Calculated properties

crystal, space group, functional, result
Na2B2Se7, "C2/c, #15", r2SCAN, effective hole mass along a direction tilted 10° from the c axis 1.2 m_0; mh* (∥ b) 1.7 m_0; m* of holes at 10° from the normal to (100) 4.9 m_0
Pb2Mn(BO3)2, "C2/m, #12", r2SCAN+U, hole mass 6° off the ab-plane normal 28 m_0; mh* (∥ b) 32 m_0
Y2Te3 (yttrium(III) telluride), "Fddd, #70", r2SCAN+rVV10, "a-axis hole effective mass 0.49 m_0; mh* (∥ b) 0.50 m_0; m*h,∥c 0.53 m_0"
K2NdTmS4, "P2/m, #10", r2SCAN+rVV10, a-axis hole effective mass 0.63 m_0; mh* (∥ b) 0.64 m_0; effective mass of holes along c* 3.4 m_0
KAgNpTe3, "Cmcm, #63", r2SCAN+rVV10, "a-axis hole effective mass 0.78 m_0; m*h,∥c 2.2 m_0; mh* (∥ b) 27 m_0"
CsNdGeI6, P312, r2SCAN+rVV10, "m* of holes parallel to the (001) plane 3.6 m_0; m*h,∥c 5.9 m_0"
Rb4Ge(P2S6)2, "C2/c, #15", r2SCAN+rVV10, effective hole mass mh parallel to [10−1] 2.4 m_0; m* of holes at 26° from the normal to (100) 6.4 m_0; mh* (∥ b) 9.5 m_0
Ba5Ta2O9Cl2, "P6_3/mmc, #194", r2SCAN, m* of holes parallel to the (001) plane 2.2 m_0
CuMoO3F2, P21/m, r2SCAN, a-axis hole effective mass 4.0 m_0; mh* (∥ b) 47 m_0
NaNpW2O8, "I-4, #82", r2SCAN, m* of holes parallel to the (001) plane 18 m_0
KLiO, "Cmce, #64", r2SCAN, "mh* (∥ b) 2.5 m_0; m*h,∥c 2.7 m_0"
Sr4SBr6, "P4_2/nmc, #137", r2SCAN+rVV10, "m* of holes parallel to the (001) plane 19 m_0; m*h,∥c 36 m_0"
CsSr2PuO5, "Immm, #71", r2SCAN, "a-axis hole effective mass 1.6 m_0; m*h,∥c 8.2 m_0; mh* (∥ b) 26 m_0"
YNiPuO6, "P-31c, #163", r2SCAN+U, m* of holes parallel to the (001) plane 9.6 m_0
C10H12AgN5O3, "C2/c, #15", r2SCAN+rVV10, hole mass 2° off the ab-plane normal 5.0 m_0; mh* (∥ b) 11 m_0; effective hole mass along a direction 2° from the a axis 14 m_0
C3H4CuN3S, P21/c, r2SCAN+rVV10, "m*h,∥c 5.1 m_0; mh* (∥ b) 7.4 m_0"